formula  space group  case  functional  remark  result
Zn₅CdS₆  #157  -  PBEsol  doubtful: it includes the strain energy of another functional's geometry  formation energy referenced to the P63mc phases of CdS and ZnS 5.495 meV per atom
ordered ZnSe₀.₅Te₀.₅  #8  neutral Oᵢ center, 32-atom supercell at -1.5% equibiaxial strain parallel to (11-20), pure elements as reservoirs  PBE  doubtful: it includes the strain energy of another functional's geometry  formation enthalpy 0.3 eV
TiAl  -  (110) film, about 8 Å thick ({100} on the underlying cubic axes), with Pt for the outermost Al  PBE  -  WF 3.9 eV
ordered ScAl₀.₇₅Ga₀.₂₅O₃  #146  -  rSCAN  doubtful: it includes the strain energy of another functional's geometry  formation energy referenced to the R32 phases of ScGaO₃ and ScAlO₃ 0.156 meV per atom
KY₂AgO₄  #12  -  PBE  doubtful: it includes the strain energy of another functional's geometry  E_f -2.4 eV per atom
löllingite (iron diarsenide)  -  (010) surface, film 8.8 angstroms in thickness  LDA  doubtful  mean distance to the closest neighbouring atom 2.274 Å; slab thickness between the outermost nuclei 7.647 Å; smallest interatomic separation 2.209 Å
ordered GaTe₀.₅Se₀.₅  #160  nanosheet, 2 ML  PBE+D3(BJ)  doubtful  electron affinity χ 3.9 eV
2H delafossite silver indium oxide  -  Sn_In center, on 1 of 8 sublattice sites  PBE  -  lattice parameter a 3.340 Å; c 12.81 Å; average nearest-neighbor distance at the 6-coordinate dopant site 2.144 Å; change in average atomic volume 0.672 %